Calculated properties

Crystal	System	Method	Remark	Result
amorphous phase of In-Ga-Zn-O with 1:3:2 cation stoichiometry	Ga atom (bonded to 4 O at 1.83 to 1.87 Å), melt-quench model no. 7, without defects	r²SCAN	such values missed their lab check; a learned potential made the glass	C_Q(⁷¹Ga) -8.6 MHz; electric field gradient asymmetry parameter 0.82
gaseous HfCl3(NSi2H6)	name: trichloro(disilylamido)hafnium	ωB97X-D3(BJ)	-	widest Cl–Hf–N angle 112 deg